HfS4W (space group No. 115) by r2SCAN → ΔHf -0.72 eV atom⁻¹